Computed values

According to r²SCAN ΔSCF on HSE06 geometries, an N atom (bonded to 2 Al at 1.83 to 1.99 Å and 2 Ga at 1.90 to 1.91 Å; 4.6 Å from the defect's centre; 1.3 Å into the Al0.25Ga0.75N from the interface at the N face (000-1) of Al0.25Ga0.75N) at an N vacancy (charge +1; 5.8 Å into the Al0.25Ga0.75N from the interface at the N face (000-1) of Al0.25Ga0.75N) in a stack of Si3N4/Al0.25Ga0.75N stack with interfaces on the polar Al0.25Ga0.75N faces (remark: atoms' shifts narrowly missed their lab check; one small model of the interface) has a N 1s CLS vs. the mean BE in the defect-free Al0.25Ga0.75N interior of 0.06 eV.

At the r²SCAN ΔSCF level, an O atom (neighbours Ga at 1.94 Å (which has 4 O), Ga at 1.94 Å (4 O), Zn at 2.06 Å (4 O), In at 2.25 Å (5 O); 3.15 Å from the defect) at an O vacancy holding two H (charge 0; as two H on metals; the missing O was bonded to 2 In and 2 Zn; nearest metals In at 2.0 Å, Zn at 2.1 Å, Zn at 2.2 Å, In at 2.9 Å and Ga at 3.1 Å) in amorphous In-Ga-Zn oxide (In:Ga:Zn = 1:1:4) (remark: not checked against measurements; a learned potential made the glass) shows an O 1s core-level shift (CLS) from the mean O binding energy in the pristine film of 0.60 eV.

According to optB88-vdW//rev-vdW-DF2, CH3CH(CH3)CH3 adsorbed on Al-terminated NiAl(100) (remark: the same calculation in rev-vdW-DF2 missed its lab check on binding energies) has a G_ads (harmonic), 10 Pa, 200 °C of 0.62 eV, a G_ads (harmonic), 10 Pa, 300 °C of 0.84 eV and a G_ads (harmonic), 10 Pa, 400 °C of 1.05 eV.

At the r²SCAN level, an O atom (bonded to 3 Ga; 3.19 Å from the defect) at interstitial H (charge -1; as a hydroxyl; nearest metals Ga at 2.4 Å, Ga at 2.4 Å, Ga at 2.9 Å, Ga at 3.3 Å and Ga at 3.4 Å) in amorphous Ga2O3 (remark: not checked against measurements; a learned potential made the glass; metals trap two of the electrons; includes a lasting rearrangement of the glass; without the cell's charged background, about 0.2 eV higher per unit of positive charge; with the core hole its sign may differ) shows an O 1s XPS binding energy shift (initial-state approximation) referenced to the mean of all O sites in the defect-free film of 0.36 eV and an initial-state O 1s core-level binding energy shift relative to the same atom in the defect-free structure of 0.28 eV.

According to LC-ωPBE-D3(BJ)/SMD//B3LYP-D4, H3PO4-mediated In–N bond scission in the InN model cluster In(OH)F(H2O)-NHIn(OH)2(H2O) in water (1 M etchant, 3 extra explicit solvent waters, competing path to the lowest found, bond from metal to incoming group forms first) (remark: this method missed its lab check; the metal has fewer neighbors than in many solids, so may react far more easily than its film; the metal may hold too few waters; ωB97M-V's barriers on metals are below measured ones; forms with a further bridge, which can be much lower, were left out) has an activation free energy at 25 °C (largest rise from the reactants or any earlier minimum) of 79.8 kJ/mol.

According to LAK on r²SCAN geometries, an O atom (bonded to 1 In and 3 Zn at 1.96 to 2.11 Å) in amorphous In-Zn-O with In:Zn = 1:1 (melt-quench model no. 6, without defects) (remark: such values missed their lab check; a learned potential made the glass) has a ¹⁷O quadrupolar coupling constant C_Q of 1.79 MHz.

At the ωB97M-V/SMD//B3LYP-D4 level, the aqueous oxidation of the Si-As bond of SiF3-AsH2 (a cluster model of arsenic-doped silicon) by HO2⁻ (3 addl. explicit H2O, 1 M etchant, alt. path (not lowest found), stepwise oxidation) (remark: this method missed its lab check; rough, as a constrained structure stands in for a saddle) shows an activation free energy at 25 °C (largest rise from the reactants or any earlier minimum) of 65.4 kJ/mol.

According to r²SCAN molecular dynamics, the recoil ejection of HfF3 from the surface of fluorinated monoclinic HfO2(001), with 7.6 bridging F per nm², then modified (O replaced by 2 F: 0.9 per nm²) (kick along the outward normal to the group HfF3 as a whole with ligands that it shared with its neighbours, which has 4 Hf-O and 3 F-Hf bonds to the surface and whose Hf lies 2.30 Å below the highest atom, 1.06 nm² cell at 0 K, one trajectory after a recoil of 23.94 eV, the departing fragment being the kicked atoms with any ligands that hung on them, less any that have broken away) (remark: may be off, as the trajectory didn't conserve energy well) has a perpendicular kinetic energy of the ejecting fragment, t = 276.93 fs of 2.52 eV.

At the RPBE ΔSCF on r²SCAN+rVV10 geometries level, a Ge atom (bonded to 4 Cl, and to Ir of the surface) of intact adsorbed GeCl4 on bare Ir(111) (coverage 0.98 per nm²) (remark: its lab check passed, but had no case like this; partly dissociated, with a bond stretched by over 18%; a 3p hole stands in for the 3d one; at best metastable, as a reacted form is lower) shows a Ge 3d5/2 core-level binding energy (CLBE, Fermi-level reference, aligned to one measured peak) of 30.23 eV.

According to r²SCAN with a full core hole, an O atom (neighbours Ga at 1.80 Å (which has 3 O), Zn at 2.06 Å (4 O), Zn at 2.11 Å (4 O), Zn at 2.16 Å (4 O); 2.41 Å from the defect) at an O vacancy (charge +2; the missing O was bonded to 2 Ga and 1 Zn; nearest metals Ga at 1.9 Å, Zn at 2.2 Å, Zn at 3.3 Å, Zn at 3.5 Å and Zn at 3.5 Å) in amorphous Ga-Zn-O with Ga:Zn = 1:5 (1 eV broadening, energies calibrated against the measured ZnO peak) (remark: such values missed their lab check; a learned potential made the glass; includes a lasting rearrangement of the glass) has an oxygen K-edge XAS onset (0.25 Mb cross-section threshold) of 531.13 eV, a center of gravity of the O K-edge absorption from 528 to 548 eV of 538.49 eV, an oxygen K-edge absorption peak energy (1st of 4 peaks) of 532.9 eV, an absorption peak position E_peak at the O K edge (peak 2 of 4) of 538.3 eV, an O K-edge XANES peak position (peak 3 of 4) of 541.1 eV and a location of the 4th of 4 maxima in the O K-edge absorption cross-section of 544.8 eV.

At the transition-state theory on r²SCAN+rVV10 with PBEsol's prefactor level, a single Rh adatom at an A-type step on Rh(111) with 50% Sn in the edge row, at every other site (remark: this method missed its lab check on barriers; the slab's magnetism may be an artefact; the added element's arrangement is assumed; the prefactor is assumed, and may be tenfold off) shows a per-path rate constant for adatom hopping on the terrace at 25 °C of 9.7e+10 s⁻¹ and a per-path rate constant for adatom hopping on the terrace at 100 °C of 2e+11 s⁻¹.

According to HSE06 on r²SCAN geometries, the recoil ejection of Si from the surface of Si(100)(2×1) with every dimer capped by OH on one atom and H on the other, the OH groups all on the same side of the row (Si pushed directly away from the surface along its normal, 4 Si-Si bonds holding it, 3.26 Å beneath the uppermost atom, 1.18 nm² cell at 0 K) (remark: the same calculation in r2SCAN missed its lab check on differences between elements' cohesive energies) has a neutral Si removal energy at frozen geometry of 9.18 eV.

According to optB86b-vdW on r²SCAN geometries, Li diffusing by the vacancy mechanism in tetragonal IrO2 [P4_2/mnm] (on the Ir sublattice, in a pair with one Ir vacancy) (remark: not checked against measurements; a structure wasn't relaxed in its final electronic state) has an Eb(solute–vacancy), with Eb > 0 for attraction of 0.02 eV.

According to HSE06, a Cd_Al center in wurtzite AlN [P6_3mc] (charge +1, spin 1, about C1 symmetry, nucleus: Al with 4 N at 1.87 to 1.89 Å, 1.89 Å from the atom with the most spin, the lower in isotropic coupling's size of 2 such) has a ²⁷Al CQ of -3.64 MHz, an EFG asymmetry (Vxx − Vyy)/Vzz of 0.83, a spin density integrated over the atom's Voronoi cell of -0.004 electrons, a s-orbital spin population in the atom's PAW sphere of -0.002 electrons, a spin-up minus spin-down p occupation in the atom's PAW sphere of -0.004 electrons and an integrated d spin density inside the atomic PAW sphere of 0.003 electrons.

According to r²SCAN-D4//ωB97X-D3(BJ), the gas-phase oxidative addition Pt(CH3)2(cod) + Cl2 → Pt(CH3)2(cod)Cl2 (cod: 1,5-cyclooctadiene) (remark: the same calculation in ωB97M-V missed its lab check on transition metals' reaction enthalpies; a species has a lower, rearranged form; a species has a lower isomer) has a H(products) − H(reactants) at 298 K of -176.4 kJ/mol.

According to ωB97M-V//r²SCAN+rVV10, SF6 on fluorinated bixbyite In2O3(111) (3.4 bridging F/nm²) (intact molecule, surface coverage 0.56 nm^-2) (remark: not checked against measurements) has an adsorption energy, defined as E(adsorbate/surface) − E(surface) − E(free adsorbate) of -0.44 eV.

According to TASK, N_O defect near the interface between amorphous HfO2 and the amorphous InGa3Zn2O8 beneath it (at a depth of 5.5 Å in amorphous HfO2 from interface 1, 4-fold coordinated by Hf) (remark: one site in one model; a metastable level in HSE06; includes a wider rearrangement of the stack; the same calculation in HSE06 missed its lab check) has a (+3/+2) charge transition level above the VBM of amorphous InGa3Zn2O8 of 1.62 eV, a (+2/+1) charge transition level above the VBM of amorphous InGa3Zn2O8 of 2.20 eV and a (+1/0) charge transition level above the VBM of amorphous InGa3Zn2O8 of 1.50 eV.

At the HSE06 level, Fe on Ga's site with added H near the interface of Al2O3 on GaN(0001) (3.4 Å deep in GaN, interface 1, Ga-face (0001) GaN/Al2O3) (remark: one site in one model) shows a net spin moment, q = 0 of 4 μB and a highest Hirshfeld atomic spin density, on Fe, q = 0 of 3.50 μB.

At the HSE06 level, V_O near the amorphous-Al2O3/ZnO(11-20) interface (0.6 Å from interface 2 on the ZnO side, at a site with 1 Al and 3 Zn nearest neighbours) (remark: one site in one model) shows a net spin moment, q = 0 of 0.00 μB and a smallest Zn-Zn interatomic distance across the vacant site (charge state 0) of 2.52 angstrom.

At the r²SCAN with HSE06 band edges level, interstitial Pd in ceria (CeO2) [Fm-3m] (remark: a lower state may be missing; such peaks were too low in GaN) shows an emission peak energy for radiative hole capture in charge state +1 of 1.30 eV.

At the RPBE//r²SCAN+rVV10 level, the reaction O-Ta(NMe2)4* + H2O → O-Ta(NMe2)3(OH)* + HNMe2 (co-reactant's ligand exchange; following O-H* + Ta(NMe2)5 → O-Ta(NMe2)4* + HNMe2; the grafted Ta is bonded to two O of the surface) on hydroxylated monoclinic ZrO2(001), with 7.5 bridging OH per nm² (1.07 nm² cell) (remark: r2SCAN+rVV10 missed its lab check on barriers; a higher saddle may lie on the way; the barrier may be largely the molecule's release from another site; the saddle covers only a later part of the step) shows a forward barrier from the adsorbed state of 0.57 eV and a saddle-point energy relative to the reactant asymptote of 0.57 eV.

At the HSE06 level, a nearest-neighbor Sr_Hf–Si_Hf pair in HfO4Zr [Pc] (polar orthorhombic phase, Hf and Zr in alternate (001) planes, charge -1, spin 1/2, about C1 symmetry, nucleus: Zr with 7 O at 2.05 to 2.27 Å, 2.27 Å from the atom with the most spin) (remark: this charge is never the stable one; the isotropic part lacks core polarization) shows a Zr-91 spin-dipolar hyperfine constant A_dip (A∥ = A_iso + 2A_dip) of 0.44 MHz.

At the LAK on r²SCAN geometries level, the F-43m BAs host with sulfur incorporated at 1.56% of the arsenic lattice positions (5.7×10²⁰ cm⁻³) (periodic charge-neutral doping, pristine r2SCAN lattice constants, SOC not included) (remark: not checked against measurements) shows an EF − EC (undoped host with the same number of electrons in jellium) of 0.192 eV.

At the r²SCAN level, a nearest-neighbor S_N–Be_Ga pair in wurtzite GaN (lowest-energy configuration for each charge state) (remark: not checked against measurements) shows a relaxation volume ΔV_rel of the 0 charge state of 4.5 Å³, a dE_f/dε for biaxial strain in the (001) plane, tension positive, q = 0 of -88 meV/%, a strain derivative of the defect formation energy for uniaxial stress along [100] (tensile strain positive), charge state 0, minimum over defect orientations of -39 meV/% and a maximum ∂E_form/∂ε over orientations, uniaxial tension along [100] with lateral relaxation, charge state 0 of -11 meV/%.